DFT results

When the (110) surface of tetragonal MoFe4 (No. 87) (4.5 Å thick layer) is calculated with DFT-r2SCAN (remark: doubtful), the D(E) averaged from about 0.2 eV below to about 0.2 eV above E_F is 1.000 states/eV per atom, the spin polarization near E_F is -51.48 % and the maximum site-projected spin moment is 2.909 μ_B.
We ran vdW-DF3-opt2 on tetragonal Sr2CuO2ClBr (No. 107) and found that its D(E) averaged from about 0.2 eV below to about 0.2 eV above E_F is 0.121 states/eV per atom.